Calculated properties

ScSe₅ (Cmcm, orthorhombic), (Sc_Se + Se_Sc) defect complex, charge: 0 by r2SCAN+rVV10 (remark: Another defect let the crystal relax to a form that is 7 meV per atom lower, so the crystal may be unstable, though in a metal so small a gain may come from the sampling of k-points) → energy to exchange two nearby atoms 1.00 eV